Relaxed structures from a DFT study of one O atom on free-standing monolayer 1H-MoS2 with one S vacancy in the upper face

They can include metastable forms, forms that only their symmetry keeps from distorting, and reference structures, such as a clean host or a free molecule. Many lattices were held, and may come from another functional. Learned potentials proposed many of the starting structures, and made any amorphous part.

A sheet (27 Mo, 1 O and 53 S atoms), relaxed in r2SCAN+rVV10:
81
Lattice="14.2902 8.2505 0 -14.2902 8.2505 0 0 0 17" pbc="T T F"
S -0.04 16.472 6.217
S -1.643 2.711 6.291
S 1.581 2.724 6.303
S -0.024 5.511 6.328
S 3.162 5.515 6.335
S -11.133 8.25 6.285
S 11.097 8.259 6.303
S -9.524 10.982 6.336
S -4.785 13.736 6.344
S -1.593 13.726 6.297
S 1.547 13.727 6.295
S 4.746 13.737 6.348
S -6.37 5.491 6.37
S -3.199 5.483 6.366
S 6.333 5.492 6.36
S -7.961 8.241 6.363
S -4.784 8.237 6.376
S -1.612 8.241 6.367
S 1.568 8.248 6.363
S 4.747 8.25 6.368
S 7.921 8.245 6.36
S -6.365 10.984 6.364
S -3.193 10.984 6.361
S -0.021 10.984 6.356
S 3.154 10.991 6.36
S 6.332 10.992 6.369
S 9.5 10.992 6.361
Mo -0.042 3.637 7.842
Mo -12.779 9.087 7.788
Mo 12.736 9.121 7.814
Mo -0.02 14.706 7.805
Mo -3.184 3.631 7.908
Mo 3.178 3.663 7.872
Mo -7.969 6.41 7.92
Mo -4.782 6.4 7.932
Mo -1.602 6.399 7.916
Mo 1.569 6.399 7.905
Mo 4.741 6.409 7.917
Mo 7.929 6.409 7.913
Mo 11.126 6.422 7.865
Mo -9.577 9.156 7.9
Mo -6.377 9.157 7.929
Mo -3.194 9.159 7.931
Mo -0.021 9.158 7.923
Mo 3.155 9.163 7.925
Mo 6.337 9.159 7.928
Mo 9.525 9.156 7.908
Mo -7.958 11.901 7.915
Mo -4.776 11.911 7.916
Mo -1.599 11.92 7.905
Mo 1.557 11.922 7.905
Mo 4.735 11.913 7.919
Mo 7.92 11.907 7.928
Mo 3.12 14.678 7.864
S 1.543 2.671 9.312
S -1.545 2.652 9.422
S -0.014 5.442 9.449
S -11.254 8.243 9.425
S 11.193 8.238 9.421
S -1.558 13.823 9.418
S 1.517 13.825 9.419
S 4.723 2.733 9.462
S -6.381 5.492 9.486
S -3.181 5.465 9.477
S 3.15 5.47 9.463
S 6.337 5.49 9.472
S 9.544 5.511 9.453
S -7.992 8.245 9.475
S -4.786 8.239 9.49
S -1.604 8.231 9.483
S 1.567 8.229 9.476
S 4.744 8.24 9.483
S 7.942 8.238 9.477
S -6.368 10.997 9.48
S -3.184 11.01 9.478
S -0.02 11.005 9.473
S 3.141 11.009 9.478
S 6.325 10.996 9.484
S 9.521 10.98 9.477
S 4.701 13.765 9.455
O 1.532 2.674 10.783

A sheet (27 Mo, 1 O and 53 S atoms), relaxed in r2SCAN+rVV10:
81
Lattice="14.2902 8.2505 0 -14.2902 8.2505 0 0 0 17" pbc="T T F"
O -0.015 0.012 6.225
S -1.608 2.753 7.608
S 1.603 2.754 7.603
S -9.531 5.523 7.642
S -0.002 5.519 7.64
S 3.178 5.52 7.649
S 9.531 5.524 7.645
S -11.123 8.295 7.604
S -7.94 8.276 7.65
S 11.121 8.296 7.61
S -1.564 13.768 7.61
S 1.561 13.768 7.608
S -0.005 0.02 7.697
S -4.766 2.773 7.656
S 4.765 2.773 7.651
S -6.352 5.522 7.655
S -3.18 5.519 7.652
S 6.353 5.523 7.654
S -4.763 8.273 7.661
S -1.589 8.273 7.655
S 1.587 8.274 7.654
S 4.763 8.273 7.66
S 7.941 8.277 7.653
S -6.35 11.023 7.655
S -3.171 11.023 7.654
S -0.001 11.022 7.656
S 3.17 11.022 7.652
S 6.35 11.022 7.656
Mo -1.573 0.93 9.149
Mo 1.571 0.929 9.143
Mo -0.001 14.708 9.15
Mo -6.353 3.689 9.215
Mo -3.167 3.679 9.207
Mo -0.001 3.653 9.17
Mo 3.165 3.678 9.201
Mo 6.351 3.689 9.212
Mo -7.947 6.443 9.207
Mo -4.764 6.436 9.217
Mo -1.589 6.432 9.207
Mo 1.587 6.431 9.205
Mo 4.762 6.435 9.214
Mo 7.946 6.443 9.209
Mo -11.147 6.457 9.171
Mo 11.145 6.457 9.176
Mo -9.542 9.186 9.202
Mo -6.356 9.19 9.215
Mo -3.173 9.193 9.218
Mo -0.001 9.19 9.214
Mo 3.172 9.192 9.216
Mo 6.354 9.19 9.217
Mo 9.54 9.186 9.208
Mo -4.757 11.943 9.209
Mo 4.755 11.943 9.208
Mo -1.584 11.954 9.208
Mo 1.583 11.954 9.207
S -1.547 2.72 10.741
S 1.546 2.718 10.736
S -9.559 5.54 10.748
S 0 5.487 10.746
S -11.183 8.265 10.737
S 11.181 8.264 10.744
S -1.562 13.835 10.744
S 1.562 13.836 10.742
S -4.755 2.767 10.769
S 4.753 2.766 10.764
S -6.36 5.525 10.772
S -3.168 5.511 10.771
S 3.167 5.509 10.767
S 6.357 5.523 10.771
S 9.557 5.539 10.751
S -7.956 8.273 10.768
S -4.765 8.273 10.775
S -1.586 8.265 10.772
S 1.585 8.265 10.771
S 4.762 8.272 10.774
S 7.952 8.272 10.772
S -6.348 11.028 10.771
S -3.168 11.036 10.772
S 0 11.033 10.769
S 3.167 11.036 10.77
S 6.344 11.028 10.772

A sheet (27 Mo, 1 O and 53 S atoms), relaxed in r2SCAN+rVV10:
81
Lattice="14.2902 8.2505 0 -14.2902 8.2505 0 0 0 17" pbc="T T F"
S 0 -0.001 6.223
S -1.574 2.669 7.644
S 1.572 2.669 7.644
S -11.193 8.278 7.644
S 11.191 8.277 7.645
S -1.526 13.804 7.645
S 1.524 13.804 7.645
S -4.754 2.744 7.662
S 4.752 2.744 7.661
S -9.553 5.515 7.658
S -6.357 5.501 7.662
S -3.172 5.479 7.661
S -0.001 5.471 7.658
S 3.169 5.479 7.661
S 6.354 5.502 7.662
S 9.551 5.515 7.659
S -1.588 8.246 7.663
S 1.585 8.246 7.663
S -7.961 8.257 7.661
S -4.765 8.25 7.666
S 4.762 8.251 7.666
S 7.959 8.257 7.662
S -6.349 11.004 7.663
S -3.161 11.016 7.662
S -0.001 11.012 7.662
S 3.158 11.016 7.662
S 6.347 11.003 7.662
O -0.001 -0.001 7.947
Mo -1.49 0.86 9.203
Mo 1.489 0.859 9.202
Mo -3.155 3.636 9.216
Mo -0.001 3.609 9.202
Mo 3.153 3.636 9.216
Mo -6.35 3.665 9.219
Mo 6.347 3.665 9.219
Mo -11.166 6.446 9.202
Mo -7.955 6.423 9.216
Mo -4.761 6.408 9.22
Mo -1.586 6.4 9.216
Mo 1.584 6.401 9.216
Mo 4.759 6.408 9.22
Mo 7.953 6.423 9.217
Mo 11.164 6.446 9.203
Mo -9.565 9.164 9.216
Mo -6.362 9.168 9.22
Mo -3.171 9.174 9.22
Mo -0.001 9.17 9.22
Mo 3.168 9.175 9.221
Mo 6.359 9.169 9.221
Mo 9.563 9.164 9.217
Mo -4.752 11.928 9.217
Mo 4.75 11.928 9.216
Mo -1.573 11.951 9.217
Mo 1.571 11.95 9.217
Mo -0.001 14.781 9.203
S -4.752 2.743 10.776
S -1.547 2.664 10.767
S 1.545 2.664 10.767
S 4.749 2.743 10.776
S -9.562 5.52 10.763
S -6.36 5.502 10.775
S -3.166 5.477 10.775
S -0.001 5.46 10.763
S 3.163 5.477 10.775
S 6.357 5.502 10.775
S 9.56 5.52 10.765
S -4.765 8.25 10.775
S -1.587 8.242 10.775
S 1.584 8.243 10.775
S -11.211 8.258 10.767
S -7.966 8.252 10.775
S 4.762 8.25 10.775
S 7.963 8.253 10.775
S 11.209 8.258 10.768
S -6.347 11.006 10.775
S -3.162 11.021 10.776
S -0.001 11.015 10.776
S 3.16 11.022 10.775
S 6.345 11.006 10.775
S -1.535 13.83 10.768
S 1.533 13.829 10.768

A sheet (27 Mo, 1 O and 53 S atoms), relaxed in r2SCAN+rVV10:
81
Lattice="14.2902 8.2505 0 -14.2902 8.2505 0 0 0 17" pbc="T T F"
S 13.676 8.603 6.54
O 0.719 16.082 7.117
S 1.6 2.699 7.184
S -1.682 2.835 7.207
S -10.998 8.248 7.216
S 10.993 8.288 7.208
S 1.647 13.646 7.216
S -1.538 13.762 7.185
S -6.342 5.5 7.344
S -3.197 5.522 7.318
S 0.001 5.518 7.262
S 3.185 5.484 7.293
S 6.354 5.496 7.312
S -7.897 8.241 7.316
S -1.584 8.248 7.311
S 1.6 8.243 7.313
S 4.766 8.237 7.334
S -4.752 8.253 7.333
S 7.907 8.255 7.319
S -9.5 10.996 7.286
S -6.341 10.991 7.312
S -3.158 10.998 7.292
S 0.017 10.976 7.288
S 3.203 10.965 7.317
S 6.354 10.99 7.345
S 9.488 11.02 7.322
S -4.779 13.739 7.261
S 4.809 13.722 7.297
Mo -1.622 0.935 8.645
Mo -12.717 9.052 8.641
Mo 0.092 14.733 8.642
Mo -0.001 3.62 8.744
Mo 11.154 6.439 8.743
Mo 3.159 3.618 8.814
Mo 1.589 6.39 8.849
Mo -9.506 9.163 8.841
Mo -4.742 11.927 8.847
Mo 1.6 11.898 8.842
Mo -1.556 11.954 8.814
Mo 3.183 14.66 8.794
Mo -3.192 3.679 8.863
Mo -7.934 6.418 8.886
Mo -4.757 6.426 8.9
Mo -1.582 6.405 8.861
Mo 4.761 6.392 8.876
Mo 7.951 6.415 8.861
Mo 3.178 9.149 8.89
Mo -6.337 9.172 8.888
Mo -3.156 9.179 8.875
Mo 0.006 9.16 8.866
Mo 6.345 9.154 8.901
Mo 9.507 9.172 8.863
Mo -7.932 11.912 8.865
Mo 4.764 11.909 8.887
Mo 7.934 11.919 8.906
S 1.518 2.579 10.287
S -1.534 2.659 10.308
S 11.22 8.247 10.307
S -11.225 8.255 10.312
S 1.528 13.84 10.314
S -1.476 13.894 10.288
S 4.741 2.739 10.403
S 0.009 5.418 10.374
S 3.153 5.434 10.403
S -3.154 5.494 10.441
S 6.367 5.489 10.428
S -1.573 8.24 10.428
S 1.579 8.217 10.428
S 7.954 8.232 10.441
S -7.949 8.258 10.439
S -6.328 11.021 10.426
S -3.132 11.05 10.402
S -0.004 11.022 10.404
S 3.163 11.002 10.441
S 9.538 10.992 10.447
S -4.688 13.781 10.373
S 4.729 13.769 10.418
S -6.353 5.51 10.46
S 4.755 8.218 10.452
S -4.742 8.272 10.45
S 6.341 10.995 10.46

A sheet (27 Mo, 1 O and 53 S atoms), relaxed in r2SCAN+rVV10:
81
Lattice="14.2902 8.2505 0 -14.2902 8.2505 0 0 0 17" pbc="T T F"
O -0.003 15.528 6.575
S -0.001 0.563 6.842
S -1.631 13.597 7.147
S 1.631 13.598 7.147
S -1.652 2.829 7.186
S 1.651 2.83 7.185
S -11.118 8.282 7.152
S 11.119 8.282 7.153
S -4.785 13.728 7.226
S 4.785 13.728 7.225
S -4.773 2.761 7.269
S 4.774 2.762 7.268
S -6.346 5.496 7.284
S -3.189 5.518 7.292
S 0 5.523 7.276
S 3.189 5.519 7.292
S 6.347 5.496 7.283
S -4.77 8.239 7.302
S -1.593 8.235 7.307
S 1.593 8.236 7.306
S 4.77 8.239 7.302
S 7.937 8.25 7.264
S -7.936 8.25 7.263
S -3.193 10.949 7.273
S 0 10.937 7.271
S 3.192 10.949 7.273
S -6.357 10.988 7.278
S 6.357 10.987 7.278
Mo 0 14.628 8.522
Mo -1.554 0.952 8.644
Mo 1.554 0.952 8.643
Mo -3.133 14.679 8.699
Mo 3.132 14.68 8.698
Mo 0 3.64 8.772
Mo -3.181 3.67 8.828
Mo 3.181 3.67 8.827
Mo -7.956 6.414 8.817
Mo 7.956 6.414 8.817
Mo -9.558 9.16 8.794
Mo -6.366 9.161 8.845
Mo 6.366 9.161 8.845
Mo 9.558 9.16 8.794
Mo -7.936 11.911 8.839
Mo -4.757 11.911 8.821
Mo -1.593 11.886 8.803
Mo 1.592 11.887 8.803
Mo 4.758 11.911 8.821
Mo 7.936 11.911 8.84
Mo -4.774 6.41 8.861
Mo -1.593 6.404 8.857
Mo 1.593 6.405 8.857
Mo 4.774 6.41 8.86
Mo 0 9.147 8.863
Mo -3.183 9.153 8.864
Mo 3.183 9.153 8.863
S -1.499 13.85 10.23
S 1.499 13.851 10.229
S -1.54 2.66 10.317
S 1.54 2.66 10.316
S -11.251 8.233 10.276
S 11.251 8.233 10.277
S -4.688 13.783 10.329
S 4.688 13.783 10.328
S 0 5.441 10.383
S -6.383 5.494 10.4
S -3.178 5.479 10.415
S 3.178 5.479 10.415
S 6.383 5.494 10.399
S -7.988 8.243 10.378
S -4.785 8.245 10.42
S -1.591 8.233 10.425
S 1.592 8.234 10.424
S 4.785 8.245 10.419
S 7.988 8.243 10.378
S -9.539 10.972 10.381
S -6.344 11.004 10.396
S -3.173 11.016 10.397
S 0 11.012 10.392
S 3.172 11.016 10.396
S 6.344 11.004 10.396
S 9.539 10.972 10.382
